First-principles data

We ran r2SCAN+U on In₃VO₆ (space group Ia3̄, #206) (element: O) and found that its surface oxygen vacancy formation energy is 3.59 eV.

When Sr4Cu2O7 (space group P21/c) (element: O) is calculated with r2SCAN+U, the surface oxygen vacancy formation energy is 1.16 eV.

When NiV₂O₆ (nickel(II) metavanadate) (space group C2/m, #12) (element: O) is calculated with r2SCAN+U, the surface oxygen vacancy formation energy is 3.82 eV.

We ran r2SCAN+U on SrNiTeO₆ (space group P312, #149) (element: O, face: (0 0 1)) and found that its surface oxygen vacancy formation energy is 0.67 eV.

We ran r2SCAN+U on MnGeO₃ (manganese metagermanate) (space group C2/c, #15) and found that its surface oxygen vacancy formation energy is 3.23 eV.

We ran r2SCAN+U on Ba3VO5 (space group I4/mcm) and found that its surface oxygen vacancy formation energy is 4.88 eV.

We ran r2SCAN+U on TiV₂O₄ (space group P1̄, #2) (element: O) and found that its surface oxygen vacancy formation energy is 5.64 eV.

When Ti2WO6 (space group P-31m) is calculated with r2SCAN+U, the surface oxygen vacancy formation energy is 4.27 eV.